Ir4MgY2Si3 (P-4m2, No. 115) was studied in r2SCAN meta-GGA, where its permittivity at 633 nm (ε1) equals 5.3 and its permittivity at 633 nm (ε2) equals 17. TlMgVO4 (F-43m) was studied in r2SCAN meta-GGA, where its energy above hull equals 94 meV/atom, its cohesive energy equals 5.14 eV/atom, its density equals 3.98 g/cm³ and its formation energy with spin-orbit coupling equals -2.276 eV/atom. Within r2SCAN meta-GGA, GaZn2La8 (C2/m, No. 12) is found to have a width of hyperbolic range of 0.00 eV and a mean interband ε2 from 800 to 2500 nm of 54. Within r²SCAN+rVV10, InErSrBr6 (P-31c, No. 163) is found to have a nearest neighbours (Er–Br) of 2.77 Å, a nearest neighbours (Sr–Br) of 3.03 Å and a nearest neighbours (In–Br) of 3.25 Å. Within r2SCAN meta-GGA, Sn2In6Sr (P-3m1, No. 164) is found to have a volume of 28 Å³/atom. AlGaIn2S6 (C2/c, No. 15) was studied in r2SCAN meta-GGA, where its bulk over shear modulus equals 1.84, its longitudinal sound speed equals 4.02 km/s, its transverse sound speed equals 2.26 km/s, its mean sound speed equals 2.51 km/s, its Debye temperature equals 263 K and its minimum lattice thermal conductivity equals 0.59 W/(m K). Within HSE06 hybrid DFT, TaHgCsCl6 (P312, No. 149) is found to have a computed band gap of 2.2 eV. W2NiLa2Ra2O12 (R-3m, No. 166) was studied in r²SCAN+U shifted to the HSE06 gap, where its refractive index at long wavelengths equals 2.16, its electronic permittivity equals 4.66, its refractive index at 589 nm equals 2.22, its birefringence at long wavelengths equals 0.062, its birefringence at 589 nm equals 0.071 and its Abbe number equals 28. Within r2SCAN meta-GGA, Au4MnMg3 (P4/mmm, No. 123) is found to have a volume of 17 Å³/atom. Within r2SCAN meta-GGA, Al4Au3CuCa2 (P-4m2, No. 115) is found to have a resistivity times mean free path along worst axis of 39.2 ×10⁻¹⁶ Ω m². RbPdInCl6 (P312) was studied in r²SCAN+rVV10, where its volume equals 30 Å³/atom. Y2Si (P-62m, No. 189) was studied in r2SCAN meta-GGA, where its permittivity at 633 nm (ε1) equals 7.4 and its permittivity at 633 nm (ε2) equals 19.